Calculated properties

Compound & Space group & Theory & Occupation n_4d per Rh atom & Centre of gravity of the occupied Rh 4d states with respect to the Fermi energy [eV] & Occupation n_5d per Pt atom & Centre of gravity of the occupied Pt 5d states with respect to the Fermi energy [eV] \\
\hline
RhPt7 & Fm-3m & DFT-r2SCAN & 8.2 & -2.54 & 8.9 & -3.52 \\